{"formula": "MgSnP2", "sg": "P3m1", "xc": "DFT (PBE)", "calculated density [g/cm³]": 3.315, "mean nearest-neighbour distance [Å]": 2.507, "a-axis lattice constant [Å]": 4.168, "c-axis lattice parameter [Å]": 6.826, "mean distance d_avg of the 4 nearest atoms from the P site [Å]": 2.563}
{"formula": "ScGdCuO4", "sg": "Cmcm", "xc": "DFT (PBEsol)", "calculated density [g/cm³]": 6.737, "mean nearest-neighbour distance [Å]": 2.026, "a-axis lattice constant [Å]": 5.362, "cell parameter along the b axis [Å]": 11.37, "c-axis lattice parameter [Å]": 5.331, "mean distance d_avg of the 8 nearest atoms from the Sc site [Å]": 2.374}